beta-vanadium pentoxide (space group P2<sub>1</sub>/m, no. 11), neutral missing vanadium atom, site 2e at 0.2 0.25 0.4, V-rich by r2SCAN+rVV10 -> energy of formation with atoms fixed at their unrelaxed positions 16.38 eV, ΔM<sub>tot</sub> 1 μ_B
alpha-alumina, La–Zr complex (La<sub>Al</sub>–Zr<sub>Al</sub>) by HSE (remark: some electrons of La_Al–Zr_Al(-2) may be the host's own) -> ε(−1/−2) − E<sub>v</sub> 7.99 eV, E<sub>c</sub> − ε(−1/−2) 0.12 eV
WP2 (space group Cmc21), (021) surface, ending in P over P and W by r²SCAN -> avg. surface energy γ<sub>s</sub> 1.74 J/m2, azimuthally averaged mean surface stress (tensile > 0) 4.8 N/m
(0001)-oriented CuEuAs surface (space group P6<sub>3</sub>/mmc, no. 194), terminated by half a plane of Eu over CuAs by r²SCAN -> shift of the outer Eu atoms toward the vacuum, relative to the slab midplane -0.28 angstrom